DFT results

r²SCAN gives Y4ZrNbZn6 intermetallic [#12] a ⟨d⟩ from the Nb site to its 8 NNs of 2.971 Å. r²SCAN predicts that Cs2GeCl5I [I4mm] (+1.5% biaxial strain in the (110) plane) has a lowest optical-branch frequency at the BZ center (negative for an imaginary mode) of 32.35 cm-1, an ε∞ (isotropic average) of 2.987 and a direction-averaged n(0) of 1.728. MGGAC gives greenockite (cadmium sulfide) (+1% uniaxial strain along [0001]) a calculated lowest direct bandgap of 2.180 eV. In experiments on unstrained CdS (P63mc), the band gap is 2.4 eV (bulk). HISS predicts that Ga7P5Sb2 [#160] has a calculated E_gap of 0.90 eV.